Q: What does PET-OMat, Reuss's bound at 300 K, on a structure that the potential relaxed and DFT didn't give for cubic iron monoaluminide (Pm-3m)?
A: The bulk modulus B is 160 GPa.
In the lab, FeAl (Pm-3m) shows a bulk modulus of 138 GPa (298 K, isothermal).

Q: What does DFT-LDA give for orthorhombic CaZrO3 (Pnma)?
A: The bulk modulus B is 173 GPa.
Measurements on CaZrO3 (Pnma) find a bulk modulus of 154 GPa (GdFeO3-type perovskite, isothermal, from high-pressure compression).

Task: estimate the RPA result for monticellite (calcium magnesium orthosilicate) (structure relaxed at the r²SCAN level).
Answer: bulk modulus B 110 GPa
In the lab, it shows a bulk modulus of 113 GPa (monticellite, single crystal, pressure derivative assumed 4, static compression XRD).

Task: estimate the DFT (PBE) result for α-titanium(III) oxide.
Answer: bulk modulus B 213 GPa
Experimentally, it has a bulk modulus of 207.6 GPa (adiabatic).